DFT results

* VMoSe4 in P-6m2: PBE+D3(BJ) density of states N(E) averaged over approximately E_F ± 0.2 eV 0.258 states/eV per atom, spin polarization near the Fermi level -30.95 %, largest on-site spin moment 0.840 μB
* Pd₃Ag₃Sn₂ in P4mm, at 10 GPa: PBE density of states N(E) averaged over approximately E_F ± 0.2 eV 0.357 states/eV per atom
* NiCdSb₃ in I4mm: rVV10 (remark: doubtful) density of states N(E) averaged over approximately E_F ± 0.2 eV 0.601 states/eV per atom
* AuAlO₂ in P4/mmm: rVV10 (remark: doubtful: the average over energy may be far from the value at the Fermi level itself, and can even change the other way) density of states N(E) averaged over approximately E_F ± 0.2 eV 0.436 states/eV per atom